Simulation summary

Within MACE-MPA-0 (machine-learned potential), Zr<sub>4</sub>Fe<sub>3</sub>RuCo<sub>16</sub> (P-43m, #215) is found to have a formation energy of -0.15 eV per atom.

Within DFT (PBEsol), ordered Li<sub>2</sub>TlAlSe<sub>1.5</sub>S<sub>2.5</sub> (P1, #1) is found to have a formation energy of -0.91 eV per atom.